DFT results

compound	symmetry	case	functional	remark	result	measured
copper aluminum gallium selenide Cu₃Al₂GaSe₆	#5	-	GAM	doubtful: it includes the strain energy of another functional's geometry	E_f -0.17 eV/atom	-
NaTbO2	I41/amd	-	HSE06	-	calculated electronic band gap 4.58 eV	-
C4H6N4O3Se2	P-1	at 1 GPa	r2SCAN+D3(BJ)	-	m_e* 2.37 m_e	-
barium hafnium zirconium fluoride Ba₂HfZrF₁₂	#21	+1% biaxial strain in the (100) plane	r²SCAN	-	calculated minimum direct energy gap 7.124 eV	-
Ba-Sr-Ir-Mg compound BaSrIrMg	#160	-2.4% biaxial strain in the (0001) plane	MACE-MPA-0 (machine-learned potential)	-	average volume per atom 35.4 A^3/atom	-
C₆H₁₈N₈O₆S₂	#2	-	rVV10	-	Voigt–Reuss–Hill shear modulus 9.93 GPa; Hill-averaged Young's modulus 26.17 GPa; Poisson's ratio (Hill) 0.317	-
V2InO6	C2/m	+1.5% biaxial strain in the (001) plane	r²SCAN	-	longest In bond length in the first coordination shell 2.236 Å; lattice strain perpendicular to the (001) planes -1.383 %	-
MgAl2Se4	P-42m	P222 order	WC	doubtful: it includes the strain energy of another functional's geometry	energy per atom referenced to the P-42m atomic arrangement 0.019 meV atom⁻¹	-
Cr₂ZrTi₂CN₄	#44	-	PBEsol	-	average volume per atom 9.6 A^3/atom	-
kyanite (Al₂SiO₅)	-	-1.2% biaxial strain in the (100) plane	rigid-ion Morse (force field)	-	elastic strain energy 3.411 meV atom⁻¹; avg. in-plane stress (+ = tension) -5.089 GPa	-
TaZr₂S₂Se₄	#156	on the lattice of TaMo2S2Se4	rev-vdW-DF2	-	density of electronic states g(E) within roughly 0.2 eV on either side of the Fermi level 0.646 states/eV per atom	-
TaW₃S₇Te	#156	-	rev-vdW-DF2	-	density of electronic states g(E) within roughly 0.4 eV on either side of the Fermi level 0.223 states/eV per atom	-
hafnium zirconium tantalum sulfide HfZrTaS₆	#156	at 1 GPa	r2SCAN+D3(BJ)	-	volumetric change -2.608 %	-
triiron aluminide	#139	-	PBEsol	-	calculated electronic band gap 0.00 eV	Fe3Al (Fm-3m): band gap 0 eV (metallic, no gap)
chromium hafnium fluoride CrHfF₆	#139	at 9 GPa	CAM-B3LYP	-	highest spin moment of any atom 3.723 μ_B	-
lanthanum molybdenum oxide La₂Mo₄O₁₅	#14	+1% biaxial strain in the (001) plane	r2SCAN0+SOC	-	calculated electronic band gap 5.76 eV	-
Al3In2N5	Immm	on the lattice of Sc3In2N5	LDA	-	hole effective mass m_h* harmonically averaged over directions 0.622 m_e	-
D019 trititanium aluminide	-	-	r2SCAN+rVV10	-	calculated electronic band gap 0.00 eV	band gap 0 eV (metallic, no gap)
Sr₃Ca₃As₄P₂	#189	-	r²SCAN	-	E_f -1.27 eV/atom	-
diindium trisulfide	#62	-	r2SCAN+D3(BJ)	-	hole effective mass m_h* harmonically averaged over directions 1.212 m_e	-
gallium iron tantalum oxide GaFeTa₂O₈	#8	-	PBEsol	-	hole effective mass m_h* harmonically averaged over directions 3.138 m_e; highest spin moment of any atom 3.992 μ_B	-
C₂₆H₈Br₂F₁₄N₂O₄	#2	at 0.5 GPa	mBEEF	doubtful	m_e* 2.33 m_e	-
W-Mo compound WMo₈	#139	-	PET-OMat-S (machine-learned potential)	-	E_f 0.00 eV/atom	-
Na₂Nb₂SeS₅	#8	on the lattice of Ag2Nb2SeS5	r²SCAN	-	average nearest-neighbor distance 2.527 Å; mean distance d_avg of the 2 nearest atoms from the Na site 2.557 Å	-